Calculated properties

Compound & Theory & DOS near EF (about ±0.2 eV) [states/eV per atom] & ⟨vF⟩ [10⁵ m/s] \\
\hline
3R-niobium disulfide & LDA (VWN) & 0.942 & 2.285 \\